| Formula | Symmetry | Case | Functional | Remark | top zone-centre optical mode [cm⁻¹] |
|---|---|---|---|---|---|
| Br2 F2 Sn1 | Cmmm, No. 65 | +1.2% biaxial strain in the (010) plane | r2SCAN+D3(BJ) | without LO-TO splitting | 385 |
| Al4 As2 N1 P1 | I-4, No. 82 | - | GFN1-xTB (tight binding) | without LO-TO splitting | 458 |
| B2 ScRu | - | - | r²SCAN | without LO-TO splitting | 213 |
| Ba2 Fe1 Nb1 O6 | P4/mmm, No. 123 | - | PET-OMat-S (machine-learned potential) | not the ground state; without LO-TO splitting | 658 |